DFT results

Formula  Symmetry  Case  Theory  Remark  CBM effective mass [m₀]
Na2Te  Fm-3m  -  r2SCAN  -  0.24
GaSc2YN4  Cmmm  -  r2SCAN  -  0.29
GeSi3  P3m1  -1.5% uniaxial strain along [0001]  PBEsol  doubtful: the gap is so narrow that the bands may be inverted  0.27
fluorite calcium fluoride  -  -1% biaxial strain in the (001) plane  LDA  -  0.55